crystal; space group; system; functional; remark; result
Ba1 O6 Os1 Pb1; P312; -; DD-PBE0; -; "theoretical widest gap near the Fermi level 0.839 eV; theoretical gap between filled and empty levels 0.839 eV"
Ge2 Ir1 La1; Cmcm; -; DFT (PBEsol); -; density of states within about 0.2 eV of the Fermi level 0.529 states/eV per atom
Mg4 N8 Nb3 Zr1; R-3m; W atom occupying a Nb lattice site, sublattice concentration 1/6; SG4; -; density of states within about 0.4 eV of the Fermi level 0.296 states/eV per atom
SrLaGa2; P21/m; (010) surface, 6.5 Å film; DFT (r2SCAN); -; surface energy 0.84 J/m²
BaMg6Zn4; P-6m2; neutral Mg interstitial, 33-atom cell; DFT (PBEsol); -; density of states within about 0.4 eV of the Fermi level 0.377 states/eV per atom
Fe1 Ni1 Sb6; C2/m; neutral missing Sb atom (site 3 of 4), 32-atom simulation cell, with respect to the elemental phases; DFT (PBEsol); -; defect formation energy 2.92 eV
V5Ge; Cmmm; (100) surface, 10.3 Å film; r2SCAN+D3(BJ)-ATM+SOC; -; work function 4.91 eV
Mg2AgAlS4; I-42m; (100) surface, 11.3 Å film; DFT (r2SCAN); -; surface energy 0.94 J/m²
Ti4Ga5Sn; P4/m; (110) surface, 17.9 Å film; HSEsol; doubtful: it includes the strain energy of another functional's geometry; surface energy 2.18 J/m²
Al1 La14 Sn1; P4/mmm; neutral He at an interstitial site, 32-site supercell; rMS-RPBEl; -; density of states within about 0.4 eV of the Fermi level 1.272 states/eV per atom
Si2 Y1; -; (10-11)-cut slab, t ≈ 8 Å, outermost Si atoms replaced with Ga; DFT (PBEsol); -; density of states within about 0.2 eV of the Fermi level 0.438 states/eV per atom
Bi1 Sb1 Se3; Pmn2_1; two-dimensional (2D) nanosheet, number of layers: 1; HSE06+D3(BJ); doubtful; ionization potential 5.61 eV
Cd1 Pb5 S6; P-3m1; (10-10) facet, t_film = 7.1 Å; MS-PBEl; -; electron affinity 3.88 eV
Al1 Au1 Ti1; P6_3/mmc; (11-20) facet, t_film = 8.8 Å; HSE12s; -; density of states within about 0.2 eV of the Fermi level 0.786 states/eV per atom
Pd1 Te6 V2; -; Ir atom occupying a vanadium lattice site in a sheet, sublattice concentration 1/6; MACE-MPA-0 (machine-learned potential); -; substitution energy 0.31 eV
ordered Ga0.125Al0.875P; P3m1; neutral Li at an interstitial site, 48-site supercell; SCAN+rVV10; -; "theoretical widest gap near the Fermi level 1.927 eV; theoretical gap between filled and empty levels 0.000 eV"
TiMo3S5Se3; Cm; neutral S-on-Mo antisite (site 2 of 3), 24-atom cell, from the pure elements; r2SCAN+D3(BJ); -; defect formation energy 5.93 eV
Pt3PdNi4; P4mm; (110) surface, 3.8 Å film; hybrid DFT (HSE06); -; theoretical band gap 0.00 eV
Ir1 O5 Sr1 Zn1; C2/c; -; DFT (r2SCAN); -; "density of states within about 0.4 eV of the Fermi level 0.216 states/eV per atom; spin polarisation near the Fermi level 30.28 %; largest spin moment on one atom 1.272 μB"
Cd2Hg4Zn6Te9Se3; Fmm2; -; DFT (PBEsol); -; energy of mixing from CdHg2Zn3Se6 and CdHg2Zn3Te6 in the Pmm2 structure 2.802 meV/atom
Be1 Cs4 P2; R-3m; (10-10) facet, t_film = 5.2 Å; PET-MAD-S 1.6 (machine-learned potential); -; surface energy 0.23 J/m²
La3 Pd1; -; (100)-cut slab, t ≈ 7 Å, outermost La atoms replaced with Y; HSE12s; -; density of states within about 0.2 eV of the Fermi level 1.001 states/eV per atom
Al1 Ga3 In1 N6 Sc1; R3; -; DFT (PBEsol); -; "hole mass (harmonic mean over directions) 0.546 m_e; energy of mixing from InGa3Al2N6 and InGa3Sc2N6 in the R3 structure 1.357 meV/atom"
LuBiO2; R-3m; (11-20) surface, 3.4 Å film; hybrid DFT (HSE06); -; electron affinity 3.54 eV